First-principles data

formula & space group & system & functional & remark & result \\
\hline
MgCdTi2N4 & Pc & - & optB88-vdW & doubtful: it includes the strain energy of another functional's geometry & energy of formation -1.43 eV per atom \\
ScZr2Co & - & (100) film, about 9 Å thick (on the ordered crystal's own axes), with Fe for the outermost Co & PBEsol & - & work function 3.55 eV \\